DFT results

C8H12O2 (space group #4) by r2SCAN + SOC => valence-band spin splitting Δ_v 1 meV, conduction-band spin splitting Δ_c 0.00 meV
Cs2F6U (space group #71) by r2SCAN+U => saturation magnetisation μ_0M_s 0.12 T
SrGa2TiO6 (space group C2/c) by HSE06 => calculated E_g (direct) 5.46 eV, calculated band gap with SOC 5.34 eV
CaFeSi3 (space group I4mm) by r2SCAN => net magnetization 0.00 μ_B/atom
H4NNiSe4W (space group #1) by r2SCAN+rVV10 => effective electron mass at 15° to the [110] direction 1.8 m_0, effective electron mass at 6° to the [1−10] direction 5.0 m_0, effective mass of electrons at an angle of 3° to the normal of the ab plane 26 m_0
Ag2Cs2F6Pb (space group #12) by r2SCAN => m_e* 1.10 m_0
C14H11FN2O3 (space group #9) by r2SCAN+rVV10 => electron effective mass m_e* along the c direction 1.0 m_0
CaPu2Se4 (space group #122) by r2SCAN => m_e* 19.00 m_0
Ag2FeSe4Sn (space group #31) by r2SCAN+rVV10 => elastic constant C44 11.3 GPa, elastic constant C55 9.8 GPa, elastic constant C66 9.0 GPa
Ac2K2O10Zr3 (space group #139) by r2SCAN shifted to the HSE06 gap => refractive index perpendicular to the c axis at 589 nm 1.95, refractive index for 589 nm light polarised parallel to the c-axis 1.99
Se5Sn5Te (space group #12) by r2SCAN+rVV10 => N(E_F) 0.42 per eV per atom
Bi2InY (space group #123) by r2SCAN+rVV10 => σ_abs/V for a small spherical nanoparticle in water at λ = 400–700 nm 16 μm²/μm³, σ_abs/V for a small spherical nanoparticle in water at λ = 700–1350 nm 3.1 μm²/μm³